DFT results

A (401̄) slab of GeNbTe₆ (space group C2/m, no. 12) was studied in r2SCAN+D4, where its work function equals 4.31 eV.
Within DD-RSH-CAM with spin-orbit coupling, wurtzite beryllium selenide is found to have a calculated band gap of 4.41 eV. Experiment gives BeSe (F-43m) a band gap of 4.0 eV.
Rh₂MgSb (space group Fm3̄m, no. 225) (non-spin-polarized) was studied in r2SCAN+rVV10, where its density equals 9.43 g/cm³, its cohesive energy equals 4.60 eV/atom and its states at Fermi level equals 0.998 per eV per atom.
Within r2SCAN+rVV10, the (110) surface of AgPd2F5 (space group C2/m) (remark: a learned potential puts a cut that couldn't be used 0.30 J/m² lower; the crystal distorts in a learned potential) is found to have a semilocal electron affinity of 5.41 eV and a semilocal ionisation energy of 6.17 eV.
The (21-30) surface of Ho5Tl4 (space group P63/mcm) was studied in DFT (PBEsol), where its work function equals 3.60 eV.
Within r2SCAN meta-GGA, Hf4BeN2 (space group Cmcm) is found to have a magnetic moment of 0.00 μB/atom.
The (112) surface of MgSO4 (space group Cmcm) was studied in r2SCAN meta-GGA, where its ionization potential equals 8.31 eV.
Within r2SCAN+rVV10, AgAlP2Se6 (space group C2) is found to have a shear modulus of 17 GPa and a Young's modulus of 43 GPa.
Within DFT-LDA, NbIrGe (space group Pnma) is found to have a bulk modulus of 257 GPa.
The (100) surface of YRhO3 (space group Pnma) was studied in r2SCAN+rVV10, where its surface energy equals 2.10 J/m2.
Within r2SCAN meta-GGA, a (210) slab of orthorhombic calcium metagermanate perovskite is found to have a surface energy of 1.28 J/m2.
Bi₂BaO₄ (space group C2/m, no. 12) was studied in DD-RSH-CAM with spin-orbit coupling, where its calculated excess of the least direct gap over the band gap by DD-RSH-CAM equals 0.14 eV.
An isolated Mg solute atom in Al₇Cu₂₄Mg (space group Imm2, no. 44) was studied in r2SCAN meta-GGA, where its heat of solution of the dopant equals -0.02 eV, its heat of solution of the dopant at saturation equals 0.27 eV, its change of volume by one atom of the dopant equals 3.1 Å³ and its binding energy of the dopant with a vacancy equals 0.12 eV.
SnSi2O6 (space group C2/c) was studied in DD-r2SCANH with spin-orbit coupling, where its excess of the least direct gap over the band gap by DD-r2SCANH equals 0.08 eV.
AlNa₃Te₃ (space group P2₁/c, no. 14) was studied in r2SCAN meta-GGA, where its formation energy equals -0.98 eV/atom.
Within r2SCAN+rVV10, a (101̄1) slab of Al₂LaGe₂ (space group P3̄m1, no. 164) is found to have a work function of 3.38 eV.
Within G₀W₀@r2SCAN (with r2SCAN's spin-orbit coupling added), 2H-molybdenum ditelluride (space group P6₃/mmc, no. 194) is found to have a calculated least direct gap by G0W0 with spin-orbit coupling of 1.21 eV and a calculated excess of the least direct gap over the band gap by G0W0 with spin-orbit coupling of 0.16 eV.
Within HSEsol, TaCu₃Te₂Se₂ (space group Cmm2, no. 35) is found to have a formation energy of -0.51 eV/atom.
Within r2SCAN meta-GGA, a (211) slab of ZnNi₈ (space group I4/mmm, no. 139) is found to have a work function of 4.41 eV.
Within r2SCAN meta-GGA, Sc₁₆Ge₁₅VO₅₆ (space group R3̄m, no. 166) (remark: the magnetic order is undecided) is found to have a magnetic moment of 0.01 μB/atom.
Within r2SCAN0, Hf₇CaBaO₁₆ (space group R3, no. 146) is found to have a magnetic moment of 0.00 μB/atom.
olivine-type CdLiAsO₄ was studied in r2SCAN+rVV10, where its shear modulus equals 34 GPa and its Young's modulus equals 90 GPa.
Within r2SCAN+rVV10, CdI2-type palladium ditelluride is found to have a density of 8.18 g/cm³, a cohesive energy of 3.50 eV/atom and a states at Fermi level of 0.473 per eV per atom. Experimentally, it has a density of 8.3 g/cm³ (Cd(OH)2 (C6) type, single crystal, X-ray density).
chalcopyrite SnMgSb₂ was studied in r2SCAN meta-GGA, where its shear modulus equals 19 GPa and its Young's modulus equals 48 GPa.
V₁₅GeP₆₄ (space group C2, no. 5) was studied in HSE06 hybrid DFT, where its calculated band gap equals 0.64 eV.
Within r2SCAN meta-GGA, AlZnNi₃Ca (space group P6̄m2, no. 187) is found to have a volume of 14.7 Å³/atom.
Within r2SCAN, against HSE06's band edges, Cd on In's site in InS (space group Pnnm) is found to have a defect's deepest level, from the nearer band edge of 0.52 eV and a defect's acceptor level, above the valence-band top of 0.52 eV.
Within r2SCAN meta-GGA, Ba24MoTe15O72 (space group P3m1) is found to have a volume of 15.3 Å³/atom.
Within r2SCAN, against HSE06's band edges, H at an interstitial site in Cu₂Mg₂Ca₃P₄ (space group P3̄m1, no. 164) is found to have a defect's donor level, below the conduction-band bottom of 0.95 eV, a defect's deepest level, from the nearer band edge of 0.02 eV, a defect's acceptor level, above the valence-band top of 0.02 eV and a formation energy of interstitial H⁺ at the valence-band top of 1.48 eV.
Within r2SCAN meta-GGA, PdRh₂Ta (space group I4/mmm, no. 139) is found to have a volume of 14.8 Å³/atom.
Within r2SCAN+rVV10, Sr3Al2P4 (space group C2/c) is found to have a volume of 24.7 Å³/atom.
sulvanite-type Cu3TaSe4 (space group P-43m) was studied in r2SCAN meta-GGA, where its energy of the cheapest swap of two unlike atoms equals 3.35 eV.